{"formula": "surface reaction cyclo[C(CH2CH3)(O)CHCHCHCH](ads) → EtCp(ads) + O(ads) on Co(0001)", "xc": "rev-vdW-DF2", "length of the breaking C-O bond in the transition state [Å]": 1.86, "magnitude of the imaginary frequency at the transition state in the rigid-slab approximation [1/cm]": 370, "Bader charge on the adsorbate in the transition state (net) [e]": -1.10, "ZPE difference between transition state and initial state [eV]": -0.04}